Computed values

compound  space group  case  method  result
Co2C  Pnnm  uniaxial strain ε = -2.4% along [100]  DFT-HSE06  lowest optical phonon at the zone centre (negative if imaginary) 145.6 cm⁻¹
SrYAuSTe2  Cmcm  -  PET-OMAD-S+D3(BJ) (machine-learned potential)  lowest optical phonon at the zone centre (negative if imaginary) 38.23 cm⁻¹
Mg3CdZn2O6  P3m1  -  PET-MAD-S 1.6+D3(BJ) (machine-learned potential)  lowest optical phonon at the zone centre (negative if imaginary) 41.34 cm⁻¹; mean lattice thermal conductivity at 300 K 16.99 W/(m K); lattice thermal conductivity across the c axis at 300 K 23.61 W/(m K); lattice thermal conductivity along the c axis at 300 K 3.749 W/(m K); mean lattice thermal conductivity at 300 K with a single isotope of each element 18.28 W/(m K)
La4Ga3Si5  Cm  -  DFT-r2SCAN  lowest optical phonon at the zone centre (negative if imaginary) 73.81 cm⁻¹
LiInTe2  P-3m1  uniaxial strain ε = -0.75% along [11-20]  DFT (LDA)  lowest optical phonon at the zone centre (negative if imaginary) 89.43 cm⁻¹
ScRh2NiB  P4/mmm  biaxial ε∥ = -3%, (110) plane  DFT-r2SCAN  lowest optical phonon at the zone centre (negative if imaginary) -28.50 cm⁻¹
Mg4S2SeTe  Amm2  -  SevenNet-0+D3(BJ) (machine-learned potential)  lowest optical phonon at the zone centre (negative if imaginary) 46.62 cm⁻¹
NiSnF6  R-3  under 5 GPa  DFT-PBEsol  lowest optical phonon at the zone centre (negative if imaginary) 150.7 cm⁻¹
Ag4S3O3  P1  -  DFT-r2SCAN  lowest optical phonon at the zone centre (negative if imaginary) 79.50 cm⁻¹
Mg5NiO6  C2/m  -  DFT-PBEsol  lowest optical phonon at the zone centre (negative if imaginary) 227.2 cm⁻¹
ScRhIr2  P4/mmm  -  SevenNet-0 (machine-learned potential)  lowest optical phonon at the zone centre (negative if imaginary) 71.34 cm⁻¹
delta′-NbN  P63/mmc  under uniaxial strain of +1.5% in the [1-100] direction, other dimensions fixed  DFT-HSE06  lowest optical phonon at the zone centre (negative if imaginary) 168.5 cm⁻¹
La2AsO2  I4/mmm  in the unit cell of Y2AsO2  DFT-PBEsol  lowest optical phonon at the zone centre (negative if imaginary) 129.1 cm⁻¹
Zr6CN5  R32  -  PET-OMat-S (machine-learned potential)  lowest optical phonon at the zone centre (negative if imaginary) 127.0 cm⁻¹
GaAl3P2As2  Pmm2  -  DFT-PBEsol  lowest optical phonon at the zone centre (negative if imaginary) 75.56 cm⁻¹; mean lattice thermal conductivity at 300 K 32.51 W/(m K); mean lattice thermal conductivity at 300 K with a single isotope of each element 32.83 W/(m K)
BaMg4Ga2Si  P4/mmm  -  DFT-PBEsol  lowest optical phonon at the zone centre (negative if imaginary) 85.28 cm⁻¹